Compound; Functional; Result
Mo Σ3(112) with substitutional S at one expanded GB site in a cell of 2 times the boundary area; PET-MAD (a learned potential, grain ang: 18, relaxed ang: 12); "segregation energy per defect -0.85 eV; excess volume 0.539 Å"
Σ13(510) boundary of Mo with C segregated to both interstitial position 1 and the compact substitutional site; PET-MAD (a learned potential, grain ang: 18, relaxed ang: 12); "segregation energy per defect -1.33 eV; boundary energy -0.0200 J/m²; excess volume 0.723 Å"
S-doped Cu Σ11(332) grain boundary (substitution at the loose site); LDA (VASP, on a learned potential's structure, mesh ang: 32); segregation energy per defect -0.46 eV
(10-15) GB in Ru (configuration 2) with interstitial O at site 3; r2SCAN meta-GGA; "segregation energy per defect -2.35 eV; excess volume 0.441 Å"
Ru (10-11) GB with interstitial C (site 3, 2× supercell); r²SCAN (our DFT code, on a learned potential's structure, coarse mesh); "segregation energy per defect -0.22 eV; boundary energy 0.46 J/m²"
Σ5(210) grain boundary in Cu with C at interstitial site 1 (2-fold supercell); r²SCAN (our DFT code, on a learned potential's structure, mesh ang: 32); segregation energy per defect -0.89 eV
Σ5(310) grain boundary in Mo with O at interstitial site 1 (2-fold supercell); r²SCAN (our DFT code, on a learned potential's structure, mesh ang: 32); "segregation energy per defect -2.07 eV; boundary energy 0.81 J/m²"